crystal; space group; theory; result
MgScCu₂; Fm3̄m; HSEsol; "second-order elastic constant C44 50.74 GPa; Poisson's ratio (Voigt–Reuss–Hill average) 0.302; isotropic aggregate VP 5.166 km/s; polycrystalline transverse sound velocity 2.749 km/s; Debye temperature from elastic constants 363.4 K"
MgY₂Ag; Fm3̄m; HSE06; "second-order elastic constant C44 35.32 GPa; Poisson's ratio (Voigt–Reuss–Hill average) 0.290; isotropic aggregate VP 4.169 km/s; polycrystalline transverse sound velocity 2.269 km/s; Debye temperature from elastic constants 254.5 K"
K2HfI6; R-3; PET-OMat-S+D3(BJ) (machine-learned potential); "second-order elastic constant C44 4.11 GPa; Poisson's ratio (Voigt–Reuss–Hill average) 0.379"
Ga₂Al₅As₄Sb₃; R3m; PBEsol; "second-order elastic constant C44 30.37 GPa; Poisson's ratio (Voigt–Reuss–Hill average) 0.269; theoretical Vickers hardness (Hv, empirical model) 5.078 GPa; isotropic aggregate VP 4.920 km/s; polycrystalline transverse sound velocity 2.767 km/s; Debye temperature from elastic constants 312.0 K"